a-ZrO₂/crystalline W₃Mg interface by r2SCAN (remark: a learned potential made the glass; this method failed its lab check) -> effective work function 3.791 eV
P4/mmm FePt(001) on P-3m1 HfSe2(0001) by r²SCAN+rVV10 (remark: this method failed a lab check: work of separation) -> work of separation 1.19 J/m²
a-HfO₂/crystalline HfC interface, with 2 interfacial O atoms per nm² by r2SCAN (remark: a learned potential made the glass) -> work function of the parted electrode 5.244 eV, unrelaxed work of separation 3.141 J/m²
Y5Si3 on c-BN(110) by r²SCAN with HSE06 band edges (remark: this method failed its lab check) -> electron barrier 2.16 eV, hole barrier 3.62 eV